DFT results

- RhCp(CO) adsorbed on Si-terminated MnP-type RhSi(011) (axes b < a < c): optB88-vdW//rev-vdW-DF2 (remark: the same calculation in rev-vdW-DF2 missed its lab check) ΔEf [Rh(s), CH4(g), H2O(g), H2(g) reference] 5.97 eV
- amorphous form of InGaZnO4, O atom (bonded to 1 In and 2 Ga at 1.86 to 2.21 Å), defect-free, quenched sample 1: HSE06 on r2SCAN geometries (remark: such values missed their lab check; a learned potential made the glass) ¹⁷O quadrupole coupling constant (C_Q) 5.03 MHz